porous organosilicate glass (SiCOH) with two methyl groups to three Si (modelled as Si27C18O45H54), one Ar atom | r2SCAN+rVV10 (remark: not checked against measurements; the glass is a bond-switching model) | solution energy E_sol at the lowest-energy site (gas-phase reference, negative = bound, median over 5 simulation cells) -0.19 eV | dissolution energy at the most favorable site including zero-point energy (referenced to the free gas, negative for binding, median across 5 cells) -0.18 eV
phosphosilicate glass with one P to eight Si (modelled as Si32P4O74), one Cl2 molecule | PBE0-D3(BJ) on r2SCAN+rVV10 geometries (remark: not checked against measurements; the glass is a bond-switching model) | solution energy E_sol at the lowest-energy site (gas-phase reference, negative = bound, median over 5 simulation cells) -0.38 eV
a-TiO2, one H2O molecule | PBE0-D3(BJ) on r2SCAN+rVV10 geometries (remark: not checked against measurements; a learned potential made the glass; for the intact gas, which may also react with the glass) | solution energy E_sol at the lowest-energy site (gas-phase reference, negative = bound, median over 5 simulation cells) -0.69 eV
amorphous SiC:H with a hydrogen content of 42 at.% (simulation cell Si40C44H60), one Xe atom | rev-vdW-DF2 on r2SCAN+rVV10 geometries (remark: not checked against measurements; the glass is a bond-switching model) | solution energy E_sol at the lowest-energy site (gas-phase reference, negative = bound, median over 5 simulation cells) 0.66 eV
amorphous Si4O5N2, one triplet O2 molecule | r2SCAN on r2SCAN+rVV10 geometries (remark: not checked against measurements; a learned potential made the glass; the search can miss sites where the gas takes an electron or reacts) | solution energy E_sol at the lowest-energy site (gas-phase reference, negative = bound, median over 5 simulation cells) 0.02 eV
amorphous HfSiO4, one H2 molecule | r2SCAN on r2SCAN+rVV10 geometries (remark: not checked against measurements; a learned potential made the glass) | solution energy E_sol at the lowest-energy site (gas-phase reference, negative = bound, median over 5 simulation cells) -0.07 eV
amorphous HfAl2O5, one H2O molecule | r2SCAN on r2SCAN+rVV10 geometries (remark: not checked against measurements; a learned potential made the glass; for the intact gas, which may also react with the glass; in some cells counted from a lower form of the glass) | solution energy E_sol at the lowest-energy site (gas-phase reference, negative = bound, median over 5 simulation cells) -0.29 eV
hydrogenated amorphous silicon nitride (SiN:H) with 20% H (modelled as Si44N62H26), one triplet O2 molecule | PBE0-D3(BJ) on r2SCAN+rVV10 geometries (remark: not checked against measurements; the glass is a bond-switching model; the search can miss sites where the gas takes an electron or reacts) | solution energy E_sol at the lowest-energy site (gas-phase reference, negative = bound, median over 5 simulation cells) 0.07 eV
a-Ta2O5, one H2 molecule | r2SCAN on r2SCAN+rVV10 geometries (remark: not checked against measurements; a learned potential made the glass) | solution energy E_sol at the lowest-energy site (gas-phase reference, negative = bound, median over 5 simulation cells) 0.03 eV
SiOₓ (amorphous, x = 1.75, cell formula Si40O70), one Ar atom | PBE0-D3(BJ) on r2SCAN+rVV10 geometries (remark: not checked against measurements; the glass is a bond-switching model) | solution energy E_sol at the lowest-energy site (gas-phase reference, negative = bound, median over 5 simulation cells) -0.24 eV
a-Si2N2O, one Ar atom | PBE0-D3(BJ) on r2SCAN+rVV10 geometries (remark: not checked against measurements; a learned potential made the glass; in some cells counted from a lower form of the glass) | solution energy E_sol at the lowest-energy site (gas-phase reference, negative = bound, median over 5 simulation cells) 0.28 eV
organosilicate glass (SiCOH) with 25% of its bridges as Si-CH2-Si (Si32C16O48H32 model), one Ne atom | r2SCAN on r2SCAN+rVV10 geometries (remark: not checked against measurements; the glass is a bond-switching model) | solution energy E_sol at the lowest-energy site (gas-phase reference, negative = bound, median over 5 simulation cells) -0.06 eV
borophosphosilicate glass with a 3:2:14 molar ratio of boron to phosphorus to silicon (model composition Si28B6P4O75), one H2 molecule | PBE0-D3(BJ) on r2SCAN+rVV10 geometries (remark: not checked against measurements; the glass is a bond-switching model) | solution energy E_sol at the lowest-energy site (gas-phase reference, negative = bound, median over 5 simulation cells) -0.15 eV
SiO2 (amorphous, Si:OH = 6:1, model formula Si36O75H6), one Xe atom | rev-vdW-DF2 on r2SCAN+rVV10 geometries (remark: not checked against measurements; the glass is a bond-switching model) | solution energy E_sol at the lowest-energy site (gas-phase reference, negative = bound, median over 5 simulation cells) -0.24 eV
amorphous SiO2 of ordinary density, built by bond switching, one H2O molecule | rev-vdW-DF2 on r2SCAN+rVV10 geometries (remark: not checked against measurements; the glass is a bond-switching model) | solution energy E_sol at the lowest-energy site (gas-phase reference, negative = bound, median over 5 simulation cells) -0.48 eV
amorphous ZrO2, one H2 molecule | PBE0-D3(BJ) on r2SCAN+rVV10 geometries (remark: not checked against measurements; a learned potential made the glass; for the intact gas, which may also react with the glass) | solution energy E_sol at the lowest-energy site (gas-phase reference, negative = bound, median over 5 simulation cells) 0.02 eV